* orthorhombic Y4ZnGa3 (Pmm2), neutral Ga monovacancy (V(Ga)) (site 1 of 3), vs. pure elements, 32 atoms/cell: PBEsol E_f 2.26 eV